Computed values

With SevenNet-0 (machine-learned potential), we obtain for BaScGeF (P4/nmm, #129) (with the lattice vectors of BaAlGeF) (remark: without LO-TO splitting) a highest zone-center phonon of 304 cm-1.

Calculations on NaLuO2 (P63/mmc, #194) (external pressure of 6 GPa) with DSH yield a calculated band gap of 7.38 eV.

With HSE06, we obtain for Sr2Cu2CdO2Se2 (I4/mmm, #139) (remark: without LO-TO splitting) a highest zone-center phonon of 603 cm-1.

With HSE06, we obtain for ordered Cd0.8Zn0.2Se0.2Te0.8 (I-4m2, #119) a calculated smallest direct gap of 1.469 eV.